Calculated properties

Crystal & Symmetry & Case & Theory & Remark & Result \\
\hline
Ga2SbSe4 & I4/m & - & r²SCAN & without LO-TO splitting & highest optical phonon frequency at Γ 281 cm^-1 \\
Cs3VO2S2 & Imm2 & - & PET-OMat-S (machine-learned potential) & - & min. optical phonon freq. at Γ (imag. as negative) 37.39 cm^-1 \\
BaGa2As2 & R-3m & - & MGGAC & - & orientationally averaged effective hole mass (harmonic average) 0.132 m₀ \\
NiAg2Si & I-4m2 & - & r²SCAN & doubtful: it relaxed to a cell whose proportions differ from the given one's by over 8% & density of states N(E) averaged over approximately EF ± 0.2 eV 0.431 states/eV per atom; ⟨vF⟩ 7.565 10⁵ m/s; elastic modulus C11 -87.59 GPa; elastic modulus C12 357.5 GPa; elastic modulus C13 136.8 GPa; elastic modulus C33 143.9 GPa \\
stannite Zn2CuInS4 & - & - & r²SCAN & - & heat of formation -0.82 eV atom⁻¹ \\
zirconium disulphide & R-3m & +0.5% biaxial strain parallel to (0001) & GW (G₀W₀@r2SCAN) & - & theoretical min. direct gap 2.534 eV \\
HfNb3CN2 & Imm2 & - & HSE03+SOC & - & density of states N(E) averaged over approximately EF ± 0.2 eV 0.389 states/eV per atom \\
NiCoO2 & R-3m & - & r²SCAN & doubtful: a missing or small moment may come from starting with too little spin, or none; without LO-TO splitting & highest optical phonon frequency at Γ 754 cm^-1 \\
AlNiCu2 & Pmm2 & constrained to the IrNiCu2 lattice & r²SCAN & - & electrical resistivity at 300 K 6.7 μΩ-cm \\
Ba2Ag2SeTeF2 & P4mm & - & LDA & doubtful: it includes the strain energy of another functional's geometry & heat of formation -2.06 eV atom⁻¹ \\
ordered AlP0.25As0.75 & R3m & - & GGA-PBEsol & - & orientationally averaged effective hole mass (harmonic average) 0.272 m₀; shear modulus (VRH average) 40.89 GPa; E_Hill 104.0 GPa; elastic modulus C11 138.2 GPa; elastic modulus C12 48.69 GPa \\
LuTaSe4 & P2/c & - & r2SCAN+D3(BJ) & - & heat of formation -1.23 eV atom⁻¹ \\
LaOs2Si2 & I4/mmm & - & r2SCAN+rVV10 & - & density of states N(E) averaged over approximately EF ± 0.2 eV 0.445 states/eV per atom \\
B2CS & I-42d & - & MACE-MPA-0 (machine-learned potential) & - & shear modulus (VRH average) 123.2 GPa; E_Hill 307.1 GPa; elastic modulus C11 321.2 GPa; elastic modulus C12 121.5 GPa; elastic modulus C13 151.9 GPa; elastic modulus C33 327.0 GPa \\
Ba2Al3Sn & Pmm2 & constrained to the Ba2Ga3Sn lattice & HSE & - & density of states N(E) averaged over approximately EF ± 0.2 eV 0.404 states/eV per atom \\
In2AlGaN3Sb & Pm & - & r²SCAN & - & mean nearest-neighbour (NN) distance of gallium for a coordination number of 2 2.022 angstrom; mean nearest-neighbour (NN) distance of aluminum for a coordination number of 2 1.849 angstrom \\